[PET-OMAD-S (machine-learned potential)] Hf2MoCu (Fm-3m): polycrystalline longitudinal sound velocity = 4.194 km s⁻¹, v_t (polycrystal) = 2.098 km s⁻¹, Θ_D (elastic) = 272.6 K
[DFT (PBEsol)] VPd3Au2 (Cmmm) (remark: not the ground state): polycrystalline longitudinal sound velocity = 4.507 km s⁻¹, v_t (polycrystal) = 2.265 km s⁻¹, Θ_D (elastic) = 306.2 K